Within RPBE//rev-vdW-DF2, the reaction TiO(CH3CH(CH3)O)2* → Ti(CH3CH(CH3)O)2* + O* on N/Ti-terminated TiN(100) (remark: this method puts whole depositions too far uphill) is found to have an energy of reaction with all species adsorbed separately of 1.66 eV.
Within LDA on r²SCAN+rVV10 geometries, a freestanding (111)-oriented cubic Fm-3m HfO2 thin film with a thickness of 5 cation layers (F substituted for O at 2 F per O, 2 O replaced per 44 Å² on each face) (remark: not checked against measurements; the film left that phase as it relaxed, and what it became depends on the search; the bare film was held to its symmetry) is found to have an energy of the exchange reaction between the bare film and HF, evolving H2O, per O replaced by 2 F (negative if exothermic) of -2.281 eV.
Within DD-r²SCAN + one-dimensional multiphonon theory with HSE06 coupling, Sc_Ce in ceria (CeO2) (space group Fm-3m, #225) (spin state with total moment 3 μB for defect charge +2 and 2 μB for defect charge +1) (remark: the same atoms are lower as another defect; from an extrapolated curve; such values missed their lab check badly, and real capture can be far faster) is found to have a hole trapping cross-section at room temperature, direct multiphonon mechanism, trap charge +1 before capture of 3e-16 cm².
Within HSE06 ΔSCF on r²SCAN+rVV10 geometries, a Cl atom (bonded to Si; one of 2 alike) of intact adsorbed SiCl2 on silicon (100) surface (2×1) whose dimers each carry one hydrogen atom and one OH group, with all the groups on the same side of the row (θ = 0.85 nm⁻²) (remark: not checked against measurements; the surface is metastable, as it has a lower form; at best metastable, as a reacted form is lower) is found to have a Cl 2p3/2 XPS chemical shift referenced to the Cl atom bonded to Si in the free SiCl2 molecule of -2.87 eV.